First-principles data

According to DFT (PBEsol), hafnium diffusion along the CSL heterointerface of Cu(111) and Ta-terminated TaN(0001) in the WC structure (matched at 4:3 surface cells, rotated by 30°, TaN strained by -0.6% and -0.6%) (remark: the same calculation in r2SCAN missed its lab check; an idealized interface) has a relative stability of substitutional Hf (energy above the lowest-energy Hf state there) of 0.00 eV, a ΔE(Hf_Cu–V_Cu) vs. the lowest-energy Hf configuration there of 0.11 eV and an energy of the Hf interstitial/interstitialcy relative to the lowest-energy Hf configuration there of 0.64 eV.